Within DFT (PBEsol), SrO3 (P-421m) is found to have a heat of formation of -1.46 eV per atom. Within r2SCAN+D3(BJ), monoclinic SnPt3Se8 (C2/m) (sheared by +2.25% between the [010] and [100] axes) is found to have a theoretical energy gap of 0.33 eV.